First-principles data

gaseous SiClI3, name: chlorotriiodosilane
functional: CCSD(T)//ωB97X-D3(BJ)
vertical ionization energy: 9.49 eV

gaseous HNSi, name: iminosilylene
functional: ωB97M-V//ωB97X-D3(BJ)
vertical ionization energy: 10.35 eV
IE_ad: 10.04 eV

gaseous SiH2(NiPr2), name: (diisopropylamido)dihydridosilicon
functional: r2SCAN-D4//ωB97X-D3(BJ)
remark: not checked against measurements
vertical ionization energy: 6.75 eV
IE_ad: 6.12 eV
electron affinity at the fixed neutral geometry: 0.20 eV
AEA: 0.96 eV
negative-ion vertical detachment energy: 1.69 eV

gaseous Ti(NEtMe), name: (ethylmethylamido)titanium
functional: ωB97M-V//ωB97X-D3(BJ)
remark: not checked against measurements; a ground state's spin is unsure
vertical ionization energy: 5.82 eV
ionization energy (adiabatic, cation rearranged): 5.55 eV
electron affinity at the fixed neutral geometry: 0.64 eV
AEA: 0.76 eV